First-principles data

When CaFeRuO<sub>4</sub> in P2<sub>1</sub>/m is calculated with r²SCAN+U, the D<sub>calc</sub> is 5.72 g/cm^3 and the energy relative to the most stable decomposition products is 90 meV per atom. We ran r²SCAN+U on Zn<sub>3</sub>Mn<sub>5</sub>O<sub>8</sub> in I-43m and found that its D<sub>calc</sub> is 4.89 g/cm^3 and its energy relative to the most stable decomposition products is 19 meV per atom.